Calculated properties

| compound | symmetry | case | experimental value | theory | remark | result |
|---|---|---|---|---|---|---|
| Co₃PdPt₃ | R3, No. 146 | same cell size and shape as Co₃PdNi₃ | - | PBE | - | magnetic moment 0.81 μB per atom |
| La₃Sn | Pm-3m, No. 221 | - | - | r2SCAN | - | density of states within about 0.2 eV of the Fermi level 1.294 states/eV per atom; shear modulus (Hill average) 23.97 GPa; Young's modulus (Hill average) 61.09 GPa; elastic constant C11 69.20 GPa; elastic constant C12 33.14 GPa; elastic constant C44 29.00 GPa |
| B₅GaN₃P₃ | P3m1, No. 156 | at a pressure of 4.5 GPa | - | r2SCAN+rVV10 | - | density of states within about 0.4 eV of the Fermi level 0.093 states/eV per atom |
| Al₂As₃In₂P | Pmm2, No. 25 | - | - | PBEsol | - | formation energy -0.32 eV per atom |
| Ge₃N₈SiZn₄ | P1, No. 1 | [010] axis strained uniaxially by +2.4% | - | PBE+D3(BJ) | - | electron effective mass 0.23 electron masses |
| PtTe₄V | P2/m, No. 10 | - | - | LDA | - | density of states within about 0.2 eV of the Fermi level 0.663 states/eV per atom; spin polarisation near the Fermi level 47.68 %; largest spin moment on one atom 1.412 μB |
| CNb₂O | R-3m, No. 166 | - | - | SevenNet-l3i5 (machine-learned potential) | - | elastic constant C44 16.43 GPa; Poisson's ratio (Hill average) 0.411; longitudinal speed of sound in a polycrystal 5.009 km/s; transverse speed of sound in a polycrystal 1.949 km/s; elastic Debye temperature 290.7 K |
| FeGe₂O₆V | C2/c, No. 15 | - | - | r2SCAN | - | magnetic moment 0.00 μB per atom |
| FeBr2 | - | sheet, +2% biaxial strain in its plane | - | LDA | without LO-TO splitting | highest zone-center phonon 239 cm⁻¹ |
| L12 MnNi₃ | Pm-3m, No. 221 | ε_biax = +1% in the (111) plane | unstrained MnNi3 (Pm-3m): ordered moment 3.2 μB (for Mn, ordered alloy) | LAK | - | density of states within about 0.2 eV of the Fermi level 0.371 states/eV per atom; mean Fermi velocity 4.935 10⁵ m/s; spin polarisation near the Fermi level -30.46 %; largest spin moment on one atom 3.602 μB |
| AgCu₃Mg₂ | R-3m, No. 166 | - | - | r2SCAN+D4 | - | density of states within about 0.2 eV of the Fermi level 0.387 states/eV per atom |
| InTe | - | sheet | - | r2SCAN+D4+SOC | - | electron affinity 3.72 eV |
| CaCH2O3Cl | C2/m | -1.5% biaxial strain in the (001) plane | - | PBEsol | doubtful | electron effective mass 2.94 electron masses |
| Ge₃O₈RbV | Cm, No. 8 | - | - | PBE+U | - | largest spin moment on one atom 1.850 μB |
| antifluorite Li2S | Fm-3m | - | - | PET-OMat-S (machine-learned potential) | - | shear modulus (Hill average) 32.71 GPa; Young's modulus (Hill average) 77.34 GPa; elastic constant C11 84.32 GPa; elastic constant C12 18.68 GPa; elastic constant C44 32.64 GPa |
| CrPS₄ | C2/m, No. 12 | ε_biax = -0.75% in the (001) plane | - | rev-vdW-DF2 | - | magnetic moment 0.50 μB per atom |
| ordered In₀.₇₅Ga₀.₂₅Se | I-42m, No. 121 | [001] axis strained uniaxially by -0.75% | - | r2SCAN | - | lattice constant a 8.148 Å; lattice constant c 6.542 Å; density 5.583 g/cm³; mean distance to the nearest neighbour 2.668 Å; shortest distance from Ga to its first shell of neighbours 2.438 Å; longest distance from Ga to its first shell of neighbours 2.438 Å |
| violarite (FeNi₂S₄) | - | ε_biax = +1.5% in the (111) plane | - | PBEsol | - | density of states within about 0.4 eV of the Fermi level 0.558 states/eV per atom; energy relative to the unstrained cell 3.794 meV/atom; mean in-plane stress, positive in tension 2.809 GPa |
| La2AgPb | P4/mmm | at 6 GPa | - | PET-OMAD-S (machine-learned potential) | - | volume 25.5 Å³ per atom |
| AgCuIn₄ | I422, No. 97 | [001] axis strained uniaxially by +2% | - | r2SCAN | - | mean transverse strain -0.765 % |
| ordered Mg₀.₅Cd₀.₅S | R-3m, No. 166 | ε_biax = +0.75% in the (0001) plane | - | PBE | - | static dielectric constant 26.6 |
| Hg₂S₃Zn | I-4m2, No. 119 | - | - | PET-OMat-S+D3(BJ) (machine-learned potential) | - | elastic constant C44 27.07 GPa; Poisson's ratio (Hill average) 0.359; longitudinal speed of sound in a polycrystal 3.623 km/s; transverse speed of sound in a polycrystal 1.698 km/s; elastic Debye temperature 198.5 K |
| GeIrPtSi | Pmn2₁, No. 31 | - | - | r2SCAN | doubtful: it includes the strain energy of another functional's geometry | formation energy -0.61 eV per atom |
| MnCdTe2 | R3m | at 1 GPa | - | PBEsol | not the ground state | volume 31.5 Å³ per atom |